First-principles data

tetragonal Ge1 Sc2 (space group No. 129), Ge-site Sn, substitution level 1/8 / r2SCAN / ΔE_sub: 0.50 eV
tetragonal Ag1 Au9 Mg2 (space group No. 123), Mg-site Pb, substitution level 1/4 / r2SCAN+rVV10 / ΔE_sub: 2.21 eV